Crystal & Symmetry & Case & Method & Remark & Result \\
\hline
SrCuGe & I41md & (110) surface, 12.1 Å film & optB88-vdW & doubtful: it includes the strain energy of another functional's geometry & γ_surf 0.93 J/m^2 \\
orthorhombic RhPt5 & No. 65 & - & DFT-PBEsol & - & DOS near E_F (about ±0.2 eV) 1.823 states/eV per atom; G_VRH 85.82 GPa; Hill-averaged Young's modulus 234.3 GPa; Poisson's ratio (Voigt–Reuss–Hill average) 0.365; polycrystalline longitudinal sound velocity 4.471 km s⁻¹; transverse acoustic velocity v_T in polycrystalline form 2.062 km s⁻¹ \\